Calculated properties

* substitutional La on an Al site near the amorphous Al2O3/amorphous InGaZnO4 interface, at a depth of 0.7 Å in amorphous InGaZnO4 from interface 2, 4-fold coordinated by O: DFT-r2SCAN (remark: one site in one model; shallow levels aren't counted; includes a wider rearrangement of the stack) stable charge state across the a-InGaZnO4 band gap 0.00 e